compound & space group & case & method & remark & result \\
\hline
hafnium zirconium oxide (HfZrO$_{4}$) & P2$_{1}$ & phosphorus interstitial (P$_{i}$), alloy with an ordered atomic arrangement & r2SCAN with HSE06 band edges & a lower state may be missing; such peaks were too low in GaN & emission peak if radiative (hole capture at charge -1) 1.80 eV \\
zinc indium gallium oxide (ZnInGaO$_{4}$) & R3m & substitutional nitrogen impurity at the oxygen site (N$_{O}$), at the 3a Wyckoff position with 3 Ga nearest neighbours, average distance 1.91 Å & r2SCAN with HSE06 band edges & such peaks were too low in GaN; this method missed its lab check on levels & emission peak if radiative (hole capture at charge -1) 1.57 eV \\
tetragonal PbTiO3 & P4mm & interstitial Ru & r2SCAN with HSE06 band edges & a lower state may be missing; such peaks were too low in GaN & emission peak if radiative (hole capture at charge 0) 1.14 eV \\
sinoite (Si$_{2}$ON$_{2}$) & - & titanium interstitial (Ti$_{i}$) & r2SCAN with HSE06 band edges & a lower state may be missing; an unsure finite-size correction; such peaks were too low in GaN & emission peak if radiative (hole capture at charge +1) 2.88 eV \\
orthorhombic PbZrO$_{3}$ & - & substitutional tin impurity at the lead site (Sn$_{Pb}$), 4g Wyckoff position, first coordination shell of 4 oxygen atoms at an average distance of 2.50 Å & r2SCAN with HSE06 band edges & such peaks were too low in GaN & emission peak if radiative (electron capture at charge +2) 0.77 eV \\
MgO & Fm-3m & interstitial Pt & r2SCAN with HSE06 band edges & a lower state may be missing; such peaks were too low in GaN & emission peak if radiative (electron capture at charge +1) 2.35 eV \\
alpha-Al$_{2}$O$_{3}$ & R$\bar{3}$c & substitutional boron impurity at the aluminum site (B$_{Al}$) & r2SCAN with HSE06 band edges + a polaron self-interaction correction & such peaks were too low in GaN & emission peak if radiative (electron capture at charge +1) 4.85 eV \\
4H-SiC & - & arsenic interstitial (As$_{i}$) & r2SCAN with HSE06 band edges & a lower state may be missing; the guest may have taken a host atom's site; such peaks were too low in GaN & emission peak if radiative (electron capture at charge +2) 1.18 eV \\